Calculated properties

Formula & Case & Theory & Remark & Electric quadrupole coupling constant C_Q of the O-17 nucleus [MHz] \\
\hline
amorphous InGaZnO4 & O atom (bonded to 1 In and 3 Zn; 3.85 Å from the defect) at an O vacancy holding one H (charge -1; as H on metal; the missing O was bonded to 3 In and 1 Ga; nearest metals Ga at 1.5 Å, Zn at 1.9 Å, Ga at 2.2 Å, Zn at 3.2 Å and Ga at 3.3 Å) & LAK on r²SCAN geometries & such values missed their lab check; a learned potential made the glass; metals trap two of the electrons, and in HSE06 such forms are almost never as stable as charge +1 & 1.33 \\